Computed values

Formula & Case & Functional & Remark & Result \\
\hline
W(110), with half a layer of O in threefold hollows (2×1) & reaction SiMe3(NMe2) → SiMe3* + NMe2* (SiMe3(NMe2) = (dimethylamino)trimethylsilane), 1.13 nm² cell, gas at 10 Pa & transition-state theory on optB88-vdW//r2SCAN+rVV10 & r2SCAN+rVV10 missed its lab check on sticking probabilities; with estimated vibrations & log₁₀ of the net reaction rate per surface site (s⁻¹) at 150 °C, side reactions ignored -2.4; log₁₀ of the net reaction rate per surface site (s⁻¹) at 250 °C, side reactions ignored -2.6; log₁₀ of the net reaction rate per surface site (s⁻¹) at 350 °C, side reactions ignored -2.8; log₁₀ of the net reaction rate per surface site (s⁻¹) at 450 °C, side reactions ignored -3.6 \\
OH-terminated amorphous HfO2 (6.7 OH nm⁻²) & reaction O-[C3H7Cl2Si]* + HfCp(NMe2)3 → O-Hf(C5H5)(NMe2)2* + [C3H7Cl2Si]NMe2* (HfCp(NMe2)3 = (cyclopentadienyl)tris(dimethylamido)hafnium) at a full inhibitor layer of trichloro(propyl)silane (bound by Si(nPr)Cl3 + H* → SiC3H7Cl2* + HCl; 2.5 per nm²), less one molecule per cell,, in-plane cell area 1.19 nm², pressure of the gas 10 Pa & transition-state theory on r2SCAN+rVV10 & not checked against measurements; one patch of a glass that a learned potential made; other bonds change too; with estimated vibrations & log₁₀ of the net reaction rate per surface site (s⁻¹) at 150 °C, side reactions ignored -19.5; log₁₀ of the net reaction rate per surface site (s⁻¹) at 250 °C, side reactions ignored -17.1; log₁₀ of the net reaction rate per surface site (s⁻¹) at 350 °C, side reactions ignored -15.5 \\
SiOCH model surface of methylated a-SiO2 (2.8 Si-CH3/nm², 1.4 OH/nm²) & reaction O-H* + SiH2I2 → O-SiH2I* + HI at a full inhibitor layer of (dimethylamino)trimethylsilane (bound by SiMe3(NMe2) + H* → SiC3H9* + C2H7N; 0.7 per nm²), in-plane cell area 1.45 nm², pressure of the gas 10 Pa & transition-state theory on HSE06-D3(BJ)//r2SCAN+rVV10 & not checked against measurements; one patch of a glass that a learned potential made; the slab may have a lower form; with estimated vibrations & log₁₀ of the net reaction rate per surface site (s⁻¹) at 250 °C, side reactions ignored -8.3; log₁₀ of the net reaction rate per surface site (s⁻¹) at 400 °C, side reactions ignored -6.6; log₁₀ of the net reaction rate per surface site (s⁻¹) at 550 °C, side reactions ignored -5.6 \\
OH-terminated amorphous Al2O3 (7.2 OH nm⁻²) & reaction O-H* + MoO2Cl2 → O-MoO2Cl* + HCl at a full inhibitor layer of 1,2,4-triazole (bound by triazole + OH* → C2H2N3* + H2O; 2.7 per nm²), in-plane cell area 1.11 nm², pressure of the gas 10 Pa & transition-state theory on r2SCAN+rVV10 & not checked against measurements; from a constrained structure, not a true saddle; one patch of a glass that a learned potential made; the slab has a lower form; with estimated vibrations & log₁₀ of the net reaction rate per surface site (s⁻¹) at 250 °C, side reactions ignored 2.5; log₁₀ of the net reaction rate per surface site (s⁻¹) at 400 °C, side reactions ignored 1.9; log₁₀ of the net reaction rate per surface site (s⁻¹) at 550 °C, side reactions ignored 1.5 \\
bare Ru(0001) & reaction MoO2Cl2 → MoOCl2* + O* at a full inhibitor layer of butanethiol (bound by BuSH → C4H9S* + ½ H2; 5.7 per nm²), less one molecule per cell,, 1.57 nm² cell, gas at 10 Pa & transition-state theory on rev-vdW-DF2//r2SCAN+rVV10 & not checked against measurements; from a constrained structure, not a true saddle; the adsorbed precursor is ionized, so this holds only at about one per cell; the inhibitors move aside, over an unknown barrier; the product can fall back, so it assumes a further step that takes 1 s; the top may be a constrained point on the way into the layer; with estimated vibrations & log₁₀ of the net reaction rate per surface site (s⁻¹) at 250 °C, side reactions ignored -0.1; log₁₀ of the net reaction rate per surface site (s⁻¹) at 400 °C, side reactions ignored -1.6; log₁₀ of the net reaction rate per surface site (s⁻¹) at 550 °C, side reactions ignored -3.7 \\
bare (111) face of copper & reaction [C4H9S]* + Hf(NO3)4 → NO3* + [C4H9S]Hf(NO3)3 at a full inhibitor layer of butanethiol (bound by BuSH → C4H9S* + ½ H2; 6.1 per nm²), in-plane cell area 1.48 nm², pressure of the gas 10 Pa & transition-state theory on r2SCAN+rVV10 & not checked against measurements; a surface atom is drawn up, over an unknown barrier; an inhibitor lifts off the surface, over an unknown barrier; from a constrained structure, not a true saddle; includes a rearrangement of the surface; the final products' energy is unknown; the top may be a constrained point on the way into the layer; with estimated vibrations & log₁₀ of the net reaction rate per surface site (s⁻¹) at 150 °C, side reactions ignored -30.4; log₁₀ of the net reaction rate per surface site (s⁻¹) at 250 °C, side reactions ignored -24.8; log₁₀ of the net reaction rate per surface site (s⁻¹) at 350 °C, side reactions ignored -20.9 \\
bare TiN(100) slab & reaction Ru(chd)(CO)3 → Ru(chd)(CO)2* + CO* (Ru(chd)(CO)3 = tricarbonyl(1,3-cyclohexadiene)ruthenium) at a full inhibitor layer of pyridine (bound by pyridine → C5H4N* + ½ H2; 4.5 per nm²), less one molecule per cell,, in-plane cell area 1.78 nm², pressure of the gas 10 Pa & transition-state theory on r2SCAN+rVV10 & not checked against measurements; the product can fall back, so it assumes a further step that takes 1 s; with estimated vibrations & log₁₀ of the net reaction rate per surface site (s⁻¹) at 150 °C, side reactions ignored -17.1; log₁₀ of the net reaction rate per surface site (s⁻¹) at 250 °C, side reactions ignored -16.8; log₁₀ of the net reaction rate per surface site (s⁻¹) at 350 °C, side reactions ignored -16.5 \\
amorphous Si3N4 with surface densities of 4.3 NH2 and 4.3 NH per nm² & reaction C2H3O2* + H* → AcOH at a full inhibitor layer of acetic acid (bound by AcOH + NH2* → C2H3O2* + NH3; 4.3 per nm²), in-plane cell area 1.16 nm² & transition-state theory on optB88-vdW//r2SCAN+rVV10 & r2SCAN+rVV10 missed its lab check on layers' densities and losses; a higher saddle may lie on the way; its edge-sharing tetrahedra may be unusually reactive; one patch of a glass that a learned potential made; the loss may only thin the layer; the saddle may be that of another motion; the slab has a lower form & log₁₀ of the net reaction rate per surface site (s⁻¹) at 150 °C, side reactions ignored -29.2; log₁₀ of the net reaction rate per surface site (s⁻¹) at 250 °C, side reactions ignored -20.1; log₁₀ of the net reaction rate per surface site (s⁻¹) at 350 °C, side reactions ignored -14.0; log₁₀ of the net reaction rate per surface site (s⁻¹) at 450 °C, side reactions ignored -9.6 \\